- tetragonal Mg2ScLiSi2 (P-4m2, No. 115): r²SCAN+rVV10 atomic volume 20.9 Å³/atom
- rhombohedral Cu2Pt2Li (R-3m, No. 166): r²SCAN r2SCAN square-wire resistivity ρ (w = 8 nm, T = 300 K) 7.7 μΩ cm
- trigonal Ir3RhB (P3m1, No. 156), compare: mixture: LDA DFT-LDA bandgap E_g 0.00 eV
- tetragonal BiThPo (P4/nmm, No. 129): PBEsol with the coupling to phonons Sommerfeld constant γ 4.56 mJ/(mol K²)
- tetragonal MgRbHF2 (P4/mmm, No. 123): r²SCAN+rVV10 mass per unit volume 3.71 g cm⁻³, energy relative to the most stable decomposition products 20 meV/atom, cohesive energy 3.85 eV/atom
- monoclinic Cr2Li7O6F3 (C2/m, No. 12): r²SCAN+U formation enthalpy -2.55 eV/atom
- hexagonal Zn2Rh3Ba (P6/mmm, No. 191): r²SCAN total magnetic moment per atom 0.00 μ_B/atom
- orthorhombic HfCuLiSe3 (Cmc2_1, No. 36): PBE total magnetic moment per atom 0.00 μ_B/atom